{"formula": "Sr5Cd4Al", "sg": "#123", "xc": "PBEsol", "lattice constant a [Å]": 3.968, "lattice constant c [Å]": 19.73, "density [g/cm³]": 4.890, "average nearest-neighbor distance [Å]": 3.421}